In7Se2S6 (space group Fm-3m) | r2SCAN | formation energy: -0.60 eV/atom
Na4Al3Ge3O12I (space group P-43n) | HSE06 | calculated least direct gap: 4.85 eV